First-principles data

| formula | symmetry | functional | r2SCAN Sommerfeld coefficient [mJ/(mol K²)] |
|---|---|---|---|
| beta-V2N | P-31m | r2SCAN with the coupling to phonons | 5.45 |
| Nb2Si | I4/mcm | r2SCAN with the coupling to phonons | 5.74 |
| ScRh3 | Pm-3m | r2SCAN with the coupling to phonons | 12.78 |
| ZrTi2Co | Cmcm | r2SCAN with the coupling to phonons | 23.71 |